Compound	Symmetry	System	Method	DOS within ~0.2 eV of EF [states/eV per atom]
Mo1 P4 Ta1 W2(11-20)	P-6m2, hexagonal	8.1 Å thin film	HSE06	0.427
In1 Pd2 Th2(100)	P4/mbm, tetragonal	15.6 Å thin film	BEEF-vdW	0.881